First-principles data

crystal & case & functional & remark & result \\
\hline
gaseous RuH & name: ruthenium monohydride & CCSD(T)//ωB97X-D3(BJ) & not checked against measurements & VEA 0.73 eV; EA_ad 0.74 eV; vertical electron detachment energy of the anion 0.73 eV \\
gaseous SnHI2 & name: hydridodiiodotin & ωB97M-V//ωB97X-D3(BJ) & not checked against measurements; probably a little low, as the bonds to iodine come out too short & VEA 2.56 eV; vertical electron detachment energy of the anion 3.65 eV \\
gaseous RhOI2 & name: diiodooxorhodium & r2SCAN-D4//ωB97X-D3(BJ) & not checked against measurements; probably a little low, as the bonds to iodine come out too short & VEA 2.59 eV; vertical electron detachment energy of the anion 3.58 eV \\
gaseous WO2I & name: iododioxotungsten & r2SCAN-D4//ωB97X-D3(BJ) & not checked against measurements; probably a little low, as the bonds to iodine come out too short & VEA 2.16 eV; vertical electron detachment energy of the anion 2.51 eV \\
gaseous TaO2I & name: iododioxotantalum & B2GP-PLYP-D3(BJ)//ωB97X-D3(BJ) & not checked against measurements; probably a little low, as the bonds to iodine come out too short & VEA 2.49 eV; vertical electron detachment energy of the anion 2.81 eV \\
gaseous GeCl2(NEt2) & name: dichloro(diethylamido)germanium & ωB97M-V//ωB97X-D3(BJ) & not checked against measurements & VEA 2.13 eV; EA_ad 3.08 eV; vertical electron detachment energy of the anion 3.79 eV \\
gaseous In(NMe2)2 & name: bis(dimethylamido)indium & ωB97M-V//ωB97X-D3(BJ) & not checked against measurements & VEA 1.59 eV; EA_ad 2.05 eV; vertical electron detachment energy of the anion 2.31 eV \\
gaseous Mo(iPrCp)2 & name: bis(isopropylcyclopentadienyl)molybdenum & PBE0-D3(BJ)//ωB97X-D3(BJ) & not checked against measurements; an electronic state is unsure & VEA 0.29 eV \\
gaseous C6F12O & name: perfluoro(2-methyl-3-pentanone) & B2GP-PLYP-D3(BJ)//ωB97X-D3(BJ) & not checked against measurements & VEA 0.92 eV; vertical electron detachment energy of the anion 2.30 eV \\